Simulation summary

Compound, Symmetry, Case, Method, Remark, Principal ¹⁷O hyperfine value (smallest in size) [MHz], Principal ¹⁷O hyperfine value (middle in size) [MHz], Principal ¹⁷O hyperfine value (largest in size) [MHz], Core-polarization part of the isotropic ¹⁷O hyperfine coupling [MHz]
monoclinic ZrO2, P21/c, "Ge on Zr's site next to Hf on Zr's site, charge -1, spin 1/2, about C1 symmetry, nucleus: O with 1 Ge at 1.84 Å and 2 Zr at 2.10 to 2.18 Å, 1.84 Å from the atom with the most spin", DFT-HSE06, this charge is never the stable one, -50.4, -51.0, -89.9, 9.78
theta-Al2O3, -, "V_{O}–H_{i} center, charge 0, spin 1/2, on the O site with 3 Al at a mean 1.79 Å, about Cs symmetry, nucleus: O with 3 Al at 1.76 to 1.87 Å, 3.07 Å from the atom with the most spin", DFT-HSE06, this charge is never the stable one, -12.4, -12.5, -19.2, 1.42
ferroelectric orthorhombic HfO2, -, "Ta_{Hf}–H_{i} center, charge -3, spin 1/2, about C1 symmetry, nucleus: O with 3 Hf at 2.04 to 2.61 Å and 1 Ta at 2.11 Å, 2.11 Å from the atom with the most spin", DFT-HSE06, the electron may be partly the host's own, 3.36, 5.47, -9.81, 2.50